First-principles data

r2SCAN+rVV10 on rescaled r2SCAN geometries gives one P atom captured by the Cu monovacancy in CuAl$_{2}$ in I4/mcm (remark: not checked against measurements) a log10 of the vacancy concentration per host atom required to trap 50% of the P at 100 °C of -18.3, a log10 of the vacancy concentration per host atom required to trap 50% of the P at 400 °C of -10.3 and a log10 of the vacancy concentration per host atom required to trap 50% of the P at 800 °C of -6.6.